First-principles data

r2SCAN+U predicts that the (1 1 0) surface of Mn4PtAl2B4O12 [I-42m, #121] has an ionization energy of 4.58 eV.
r²SCAN gives the (0 1 0) surface of FeAsTe [P21212, #18] (no spin) an ionization energy of 4.91 eV.
r²SCAN predicts that the (0 0 1) surface of KMn4As3 [P4/mmm, #123] has an ionization energy of 2.03 eV.
r2SCAN+rVV10 predicts that the (0 0 1) surface of LiBC7 [Pnma, #62] has an ionization energy of 2.44 eV.
r2SCAN+rVV10 gives the (01-11) surface of mercury diiodide [P-3m1, #164] an ionization energy of 6.29 eV.
r²SCAN gives the (110) surface of SrCoP [I41md] an ionization energy of 3.21 eV.
r2SCAN+rVV10 gives the (1 0 0) surface of Al3RhO6 [P21/c, #14] an ionization energy of 5.54 eV.
r2SCAN+rVV10 gives the (0 0 1) surface of nitrogen(IV) oxide [P-1, #2] an ionization energy of 7.01 eV.